Simulation summary

According to harmonic transition-state theory on optB88-vdW//rev-vdW-DF2, the reaction Mo((CH3)3CN)2Cl* + Al(CH3)3Cl* → Mo((CH3)3CN)2(CH3)Cl* + Al(CH3)2Cl* on Mo(110) (remark: the same calculation in rev-vdW-DF2 missed its lab check on barriers; a pose with a barely broken bond is lower; the path may rise further; a lower minimum lies just before the saddle; only an estimate, as no saddle converged; further bonds break past the saddle) has a log10 k$_{fwd}$ (s⁻¹ per site, unit coverages) at 200 °C of 5.8, a log10 k$_{fwd}$ (s⁻¹ per site, unit coverages) at 300 °C of 6.5 and a log10 k$_{fwd}$ (s⁻¹ per site, unit coverages) at 400 °C of 7.1. According to harmonic transition-state theory on RPBE//rev-vdW-DF2, the decomposition of surface-bound SiHCl to surface-bound SiCl and hydrogen adatom on Rh(100) (remark: the saddle is mainly another motion than the bond's breaking) has a lg(k$_{fwd}$/s⁻¹) at 200 °C of 12.1, a lg(k$_{fwd}$/s⁻¹) at 300 °C of 12.2, a lg(k$_{fwd}$/s⁻¹) at 400 °C of 12.3 and a lg(k$_{rev}$/s⁻¹) at 300 °C, site-normalised, unit coverages of -0.8. At the harmonic transition-state theory on RPBE//rev-vdW-DF2 level, the reaction H2O* + O* → 2 OH* on Ir(111) precovered with 9.7 O per nm² (1.03 nm² cell) (remark: the layer rearranges into a higher form than its reference, and a lower one may exist; the search may have missed a lower arrangement of the layer) shows a log10 k$_{fwd}$ (s⁻¹ per site, unit coverages) at 200 °C of 11.3, a log10 k$_{fwd}$ (s⁻¹ per site, unit coverages) at 300 °C of 11.5, a log10 k$_{fwd}$ (s⁻¹ per site, unit coverages) at 400 °C of 11.6 and a lg(k$_{rev}$/s⁻¹) at 300 °C, site-normalised, unit coverages of 9.8. At the harmonic transition-state theory on optB88-vdW//rev-vdW-DF2 level, the reaction AlH3(N(CH3)3)* → AlH3* + N(CH3)3* on Ru(0001) precovered with 1.3 hfac per nm² (1.59 nm² cell, hfac: hexafluoroacetylacetonate) (remark: the same calculation in rev-vdW-DF2 missed its lab check on clean surfaces' barriers; it may split as it lands; may be too fast, as any rise to the separated fragments isn't counted) shows a lg(k$_{fwd}$/s⁻¹) at 200 °C of -6.4, a lg(k$_{fwd}$/s⁻¹) at 300 °C of -3.1 and a lg(k$_{fwd}$/s⁻¹) at 400 °C of -0.7.